Simulation summary

H$_{\mathrm{i}}$-v$_{\mathrm{O}}$ in rutile SnO$_2$ (in the q = +1 charge state) was studied in r²SCAN (remark: such values missed their lab check, which had only other elements; the H fills the vacancy), where its initial-state Sn 3d binding-energy shift from the perfect crystal (mean over 2 atoms 2.1 Å from the defect's centre) equals 0.74 eV and its initial-state Sn 3d binding-energy shift from the perfect crystal (one atom 2.2 Å from the defect's centre) equals 0.74 eV.